{"formula": "WSTe", "sg": "P-6m2", "xc": "PBE+D3(BJ)", "density [g cm⁻³]": 9.304, "mean nearest-neighbour distance [Å]": 2.569, "unit cell dimension a [Å]": 3.308, "cell length c [Å]": 12.94, "mean bond length between the W site and its 6 nearest neighbours [Å]": 2.569}